Simulation summary

Task: estimate the DFT-r2SCAN result for an O atom (bonded to 3 In and 1 Zn; 3.31 Å from the defect) at an O vacancy holding two H (charge +2; as one H on metal and a hydroxyl; the missing O was bonded to 1 In, 1 Ga and 1 Zn; nearest metals Ga at 1.6 Å, Zn at 2.0 Å, Zn at 3.0 Å, In at 3.0 Å and In at 3.6 Å) in a-InGaZnO₄ at a low density of 5.24 g/cm³ (remark: not checked against measurements; a learned potential made the glass; without the cell's charged background, about 0.2 eV higher per unit of positive charge; with the core hole its sign may differ).
Answer: initial-state ΔBE(O 1s) vs. the O mean in the defect-free film 0.32 eV and initial-state O 1s core-level shift (CLS) from the same atom's binding energy in the pristine structure 0.33 eV

Task: estimate the DFT-r2SCAN result for an O atom (bonded to 2 In, 1 Ga and 1 Zn; 3.72 Å from the defect) at interstitial H (charge +1; as a hydroxyl; nearest metals Zn at 2.3 Å, In at 2.5 Å, Zn at 2.6 Å, In at 2.7 Å and Zn at 3.2 Å) in amorphous In-Ga-Zn-O (In:Ga:Zn = 1:1:2) (remark: not checked against measurements; a learned potential made the glass; without the cell's charged background, about 0.2 eV higher per unit of positive charge; with the core hole its sign may differ).
Answer: initial-state ΔBE(O 1s) vs. the O mean in the defect-free film 0.00 eV and initial-state O 1s core-level shift (CLS) from the same atom's binding energy in the pristine structure -0.24 eV

Q: What does DFT-r2SCAN give for an O atom (bonded to 3 In; 3.81 Å from the defect) at an O vacancy holding one H (charge -1; as H on metal; the missing O was bonded to 3 In and 1 Zn; nearest metals In at 2.0 Å, In at 2.1 Å, Zn at 2.3 Å, In at 2.5 Å and Zn at 3.3 Å) in amorphous In-Ga-Zn oxide (In:Ga:Zn = 2:1:1) (remark: not checked against measurements; a learned potential made the glass; it may ionize in a larger cell; metals trap two of the electrons, and in HSE06 such forms are almost never as stable as charge +1; includes a lasting rearrangement of the glass; without the cell's charged background, about 0.2 eV higher per unit of positive charge; with the core hole its sign may differ)?
A: The initial-state ΔBE(O 1s) vs. the O mean in the defect-free film is -0.54 eV and the initial-state O 1s core-level shift (CLS) from the same atom's binding energy in the pristine structure is 0.21 eV.

Q: What does DFT-r2SCAN give for an O atom (of a hydroxyl; neighbours Ga at 1.97 Å (which has 5 O), Ga at 1.99 Å (5 O), Zn at 2.37 Å (5 O); H at 0.990 Å; 0.99 Å from the defect) at interstitial H (charge +1; as a hydroxyl; nearest metals Ga at 2.3 Å, Ga at 2.5 Å, Ga at 2.5 Å, In at 2.6 Å and Zn at 3.0 Å) in amorphous In-Ga-Zn oxide (In:Ga:Zn = 2:2:1) (remark: not checked against measurements; a learned potential made the glass; without the cell's charged background, about 0.2 eV higher per unit of positive charge; with the core hole its sign may differ)?
A: The initial-state ΔBE(O 1s) vs. the O mean in the defect-free film is 0.83 eV and the initial-state O 1s core-level shift (CLS) from the same atom's binding energy in the pristine structure is 1.53 eV.